[DFT (r2SCAN)] amorphous In-Zn oxide (In:Zn = 5:1), O atom (bonded to 4 In; to 3 In without the defect; 2.90 Å from the defect) at an O vacancy holding one H (charge -1; as H on metal; the missing O was bonded to 4 In; nearest metals In at 1.9 Å, In at 2.0 Å, In at 2.3 Å, In at 2.9 Å and Zn at 3.7 Å) (remark: not checked against measurements; a learned potential made the glass; it may ionize in a larger cell; metals trap two of the electrons, and in HSE06 such forms are almost never as stable as charge +1; without the cell's charged background, about 0.2 eV higher per unit of positive charge; with the core hole its sign may differ): initial-state O 1s binding-energy shift (relative to its element's mean in the defect-free film) = -0.12 eV, initial-state O 1s binding-energy shift (relative to the same atom without the defect) = 0.34 eV
[DFT (r2SCAN)] a-In-Zn-O (cation ratio In:Zn = 1:2), O atom (bonded to 3 In and 1 Zn; to 3 In without the defect; 2.61 Å from the defect) at interstitial H (charge -1; as a hydroxyl; nearest metals Zn at 2.4 Å, Zn at 2.5 Å, In at 2.9 Å, Zn at 3.0 Å and In at 3.1 Å) (remark: not checked against measurements; a learned potential made the glass; it may ionize in a larger cell; metals trap two of the electrons, and in HSE06 such forms are almost never as stable as charge +1; includes a lasting rearrangement of the glass; without the cell's charged background, about 0.2 eV higher per unit of positive charge; with the core hole its sign may differ): initial-state O 1s binding-energy shift (relative to its element's mean in the defect-free film) = -0.40 eV, initial-state O 1s binding-energy shift (relative to the same atom without the defect) = 0.08 eV
[DFT (r2SCAN)] amorphous phase of In-Ga-Zn-O with 2:3:1 cation stoichiometry, O atom (bonded to 2 In and 2 Ga; 3.01 Å from the defect) at interstitial H (charge -1; as a hydroxyl; nearest metals Ga at 2.4 Å, Ga at 2.5 Å, In at 2.6 Å, Ga at 2.7 Å and In at 2.9 Å) (remark: not checked against measurements; a learned potential made the glass; it may ionize in a larger cell; metals trap two of the electrons, and in HSE06 such forms are almost never as stable as charge +1; without the cell's charged background, about 0.2 eV higher per unit of positive charge; with the core hole its sign may differ): initial-state O 1s binding-energy shift (relative to its element's mean in the defect-free film) = -0.02 eV, initial-state O 1s binding-energy shift (relative to the same atom without the defect) = 0.03 eV
[DFT (r2SCAN)] amorphous In-Ga-Zn oxide (In:Ga:Zn = 1:4:1), O atom (bonded to 1 In and 2 Ga; 3.30 Å from the defect) at interstitial H (charge -1; as H on metal; nearest metals Zn at 1.7 Å, Zn at 1.7 Å, Ga at 2.6 Å, Ga at 3.1 Å and In at 3.3 Å) (remark: not checked against measurements; a learned potential made the glass; usually not the lowest form at this charge; without the cell's charged background, about 0.2 eV higher per unit of positive charge; with the core hole its sign may differ): initial-state O 1s binding-energy shift (relative to its element's mean in the defect-free film) = 0.65 eV, initial-state O 1s binding-energy shift (relative to the same atom without the defect) = 0.05 eV
[DFT (r2SCAN)] amorphous phase of In-Ga-Zn-O with 1:2:1 cation stoichiometry, O atom (bonded to 2 In and 1 Ga; 2.51 Å from the defect) at an O vacancy (charge +2; the missing O was bonded to 1 In, 1 Ga and 2 Zn; nearest metals Ga at 2.5 Å, In at 2.6 Å, Zn at 2.6 Å, Zn at 3.4 Å and Ga at 3.5 Å) (remark: not checked against measurements; a learned potential made the glass; without the cell's charged background, about 0.2 eV higher per unit of positive charge; with the core hole its sign may differ): initial-state O 1s binding-energy shift (relative to its element's mean in the defect-free film) = 0.44 eV, initial-state O 1s binding-energy shift (relative to the same atom without the defect) = 0.24 eV
[DFT (r2SCAN)] a-In-Ga-O (cation ratio In:Ga = 1:1), O atom (bonded to 2 In and 1 Ga; 2.62 Å from the defect) at interstitial H (charge -1; as H on metal; nearest metals In at 1.8 Å, In at 2.0 Å, Ga at 3.1 Å, Ga at 3.5 Å and Ga at 3.7 Å) (remark: not checked against measurements; a learned potential made the glass; usually not the lowest form at this charge; without the cell's charged background, about 0.2 eV higher per unit of positive charge; with the core hole its sign may differ): initial-state O 1s binding-energy shift (relative to its element's mean in the defect-free film) = -0.47 eV, initial-state O 1s binding-energy shift (relative to the same atom without the defect) = -0.34 eV
[DFT (r2SCAN)] a-Ga-Zn-O (cation ratio Ga:Zn = 1:1), O atom (bonded to 2 Ga and 2 Zn; 2.98 Å from the defect) at an O vacancy holding one H (charge +1; as H on metal; the missing O was bonded to 2 Ga and 1 Zn; nearest metals Ga at 1.8 Å, Zn at 2.0 Å, Ga at 3.1 Å, Ga at 3.5 Å and Zn at 3.6 Å) (remark: not checked against measurements; a learned potential made the glass; without the cell's charged background, about 0.2 eV higher per unit of positive charge; with the core hole its sign may differ): initial-state O 1s binding-energy shift (relative to its element's mean in the defect-free film) = 0.13 eV, initial-state O 1s binding-energy shift (relative to the same atom without the defect) = 0.09 eV
[DFT (r2SCAN)] amorphous phase of In-Ga-Zn-O with 2:1:2 cation stoichiometry, O atom (bonded to 1 Ga and 3 Zn; 3.97 Å from the defect) at an O vacancy holding one H (charge +1; as H on metal; the missing O was bonded to 1 In and 3 Zn; nearest metals Zn at 1.9 Å, Zn at 2.3 Å, Zn at 2.5 Å, In at 2.8 Å and Zn at 3.8 Å) (remark: not checked against measurements; a learned potential made the glass; without the cell's charged background, about 0.2 eV higher per unit of positive charge; with the core hole its sign may differ): initial-state O 1s binding-energy shift (relative to its element's mean in the defect-free film) = -0.15 eV, initial-state O 1s binding-energy shift (relative to the same atom without the defect) = -0.02 eV
[DFT (r2SCAN)] amorphous phase of In-Ga-Zn-O with 3:1:1 cation stoichiometry, O atom (bonded to 3 In and 1 Ga; 3.95 Å from the defect) at interstitial H (charge -1; as a hydroxyl; nearest metals In at 2.7 Å, In at 2.7 Å, In at 2.7 Å, In at 2.8 Å and Ga at 3.1 Å) (remark: not checked against measurements; a learned potential made the glass; metals trap two of the electrons, and in HSE06 such forms are almost never as stable as charge +1; includes a lasting rearrangement of the glass; without the cell's charged background, about 0.2 eV higher per unit of positive charge; with the core hole its sign may differ): initial-state O 1s binding-energy shift (relative to its element's mean in the defect-free film) = 0.20 eV, initial-state O 1s binding-energy shift (relative to the same atom without the defect) = 0.08 eV
[DFT (r2SCAN)] a-Ga-Zn-O (cation ratio Ga:Zn = 5:1), O atom (bonded to 3 Ga; 3.02 Å from the defect) (the higher in shift of 2 such) at an O vacancy with one H 2.0 Å away (charge -1; as H on metal; the missing O was bonded to 3 Ga; the metals nearest to the vacant site are Ga at 1.2 Å, Ga at 1.5 Å, Ga at 2.9 Å, Ga at 3.3 Å and Ga at 3.5 Å) (remark: not checked against measurements; a learned potential made the glass; metals trap two of the electrons; includes a lasting rearrangement of the glass; without the cell's charged background, about 0.2 eV higher per unit of positive charge; with the core hole its sign may differ): initial-state O 1s binding-energy shift (relative to its element's mean in the defect-free film) = 0.61 eV, initial-state O 1s binding-energy shift (relative to the same atom without the defect) = -0.41 eV
[DFT (r2SCAN)] a-In-Ga-O (cation ratio In:Ga = 2:1), O atom (bonded to 3 In; 3.24 Å from the defect) at an O vacancy holding one H (charge -1; as H on metal; the missing O was bonded to 2 In and 1 Ga; nearest metals Ga at 1.9 Å, In at 2.1 Å, In at 2.3 Å, In at 3.2 Å and Ga at 3.3 Å) (remark: not checked against measurements; a learned potential made the glass; metals trap two of the electrons, and in HSE06 such forms are almost never as stable as charge +1; without the cell's charged background, about 0.2 eV higher per unit of positive charge; with the core hole its sign may differ): initial-state O 1s binding-energy shift (relative to its element's mean in the defect-free film) = -0.43 eV, initial-state O 1s binding-energy shift (relative to the same atom without the defect) = 0.02 eV
[DFT (r2SCAN)] amorphous Ga2O3, O atom (bonded to 3 Ga; 2.47 Å from the defect) at an O vacancy holding two H (charge +2; as one H on metal and a hydroxyl; the missing O was bonded to 3 Ga; nearest metals Ga at 1.9 Å, Ga at 2.3 Å, Ga at 2.5 Å, Ga at 2.7 Å and Ga at 2.9 Å) (remark: not checked against measurements; a learned potential made the glass; without the cell's charged background, about 0.2 eV higher per unit of positive charge; with the core hole its sign may differ): initial-state O 1s binding-energy shift (relative to its element's mean in the defect-free film) = -0.31 eV, initial-state O 1s binding-energy shift (relative to the same atom without the defect) = 0.23 eV
[DFT (r2SCAN)] amorphous In-Ga oxide (In:Ga = 1:5), O atom (bonded to 3 Ga; 3.27 Å from the defect) at interstitial H (charge +1; as a hydroxyl; nearest metals Ga at 2.3 Å, Ga at 2.5 Å, Ga at 2.5 Å, Ga at 2.7 Å and Ga at 3.2 Å) (remark: not checked against measurements; a learned potential made the glass; without the cell's charged background, about 0.2 eV higher per unit of positive charge; with the core hole its sign may differ): initial-state O 1s binding-energy shift (relative to its element's mean in the defect-free film) = -0.86 eV, initial-state O 1s binding-energy shift (relative to the same atom without the defect) = 0.12 eV
[DFT (r2SCAN)] amorphous phase of In-Ga-Zn-O with 10:1:1 cation stoichiometry, O atom (bonded to 3 In and 1 Zn; 2.74 Å from the defect) at an O vacancy holding two H (charge 0; as two H on metals; the missing O was bonded to 3 In and 1 Ga; nearest metals Ga at 1.8 Å, In at 2.3 Å, In at 2.4 Å, In at 2.5 Å and In at 3.6 Å) (remark: not checked against measurements; a learned potential made the glass; includes a lasting rearrangement of the glass; with the core hole its sign may differ): initial-state O 1s binding-energy shift (relative to its element's mean in the defect-free film) = 0.47 eV, initial-state O 1s binding-energy shift (relative to the same atom without the defect) = 0.00 eV
[DFT (r2SCAN)] amorphous In-Ga oxide (In:Ga = 1:2), O atom (bonded to 1 In and 2 Ga; 2.38 Å from the defect) at interstitial H (charge -1; as H on metal; nearest metals Ga at 1.5 Å, Ga at 2.8 Å, Ga at 3.0 Å, Ga at 3.3 Å and In at 3.4 Å) (remark: not checked against measurements; a learned potential made the glass; usually not the lowest form at this charge; without the cell's charged background, about 0.2 eV higher per unit of positive charge; with the core hole its sign may differ): initial-state O 1s binding-energy shift (relative to its element's mean in the defect-free film) = -0.16 eV, initial-state O 1s binding-energy shift (relative to the same atom without the defect) = -0.17 eV
[DFT (r2SCAN)] amorphous InGaZnO4 (cooled at 3 K/ps), O atom (bonded to 2 Ga and 2 Zn; 3.17 Å from the defect) at an O vacancy with one H 2.2 Å away (charge -1; as H on metal; the missing O was bonded to 2 Ga and 1 Zn; the metals nearest to the vacant site are Ga at 1.6 Å, Ga at 1.6 Å, Zn at 2.1 Å, Ga at 3.2 Å and Zn at 3.4 Å) (remark: not checked against measurements; a learned potential made the glass; metals trap two of the electrons, and in HSE06 such forms are almost never as stable as charge +1; without the cell's charged background, about 0.2 eV higher per unit of positive charge; with the core hole its sign may differ): initial-state O 1s binding-energy shift (relative to its element's mean in the defect-free film) = 0.67 eV, initial-state O 1s binding-energy shift (relative to the same atom without the defect) = -0.26 eV